We ran PBEsol on HSE06 geometries on the magnesium-magnesium pair (Mg(Hf)–Mg(Hf)) in ferroelectric orthorhombic HfO2 (-1 charge state, S = 1/2, symmetry close to C1) (remark: this charge is never the stable one; the electron may be partly the host's own) and found that its integrated spin density summed over all Hf sites is 0.00 electrons, its integrated spin density summed over all Mg sites is 0.01 electrons and its integrated spin density summed over all O sites is 0.99 electrons.
When W on Hf's site in HfZrO4 (Pc) (polar orthorhombic phase, Hf and Zr in alternate (001) planes, charge +1, spin 1/2, about C1 symmetry) is calculated with r2SCAN on HSE06 geometries, the integrated spin density summed over all Hf sites is 0.01 electrons, the integrated spin density summed over all O sites is 0.22 electrons, the integrated spin density summed over all W sites is 0.73 electrons and the integrated spin density summed over all Zr sites is 0.04 electrons.